DFT results

Formula & Theory & Remark & Rate per path of the adatom exchange mechanism with a surface-layer atom at 25 °C [s⁻¹] & Rate per path of the adatom exchange mechanism with a surface-layer atom at 100 °C [s⁻¹] & Rate per path of the adatom exchange mechanism with a surface-layer atom at 250 °C [s⁻¹] & Rate per path of the adatom exchange mechanism with a surface-layer atom at 400 °C [s⁻¹] \\
\hline
a single Co adatom on Cu(111) with Mo in a quarter of its top layer & transition-state theory on RPBE with PBEsol's prefactor & not checked against measurements; functionals disagree on its spin; the added element's arrangement is assumed; the prefactor is assumed, and may be tenfold off & 43 & 6300 & 1.9e+06 & 4.3e+07 \\
Ti adatom on Mo(211) & transition-state theory on r²SCAN+rVV10 & this method missed its lab check on barriers; the program warned about an electronic state; the slab's magnetism may be an artefact; the prefactor is assumed, and may be tenfold off & 2.6e-12 & 1.8e-07 & 0.057 & 65 \\